Computed values

We ran PBEsol on Ag8CuIn3 in P3m1 and found that its formation energy is 0.08 eV/atom.
We ran PET-OMat-S (machine-learned potential) on Ir3Rh2 in I4/mmm, tetragonal and found that its formation energy is -0.02 eV/atom.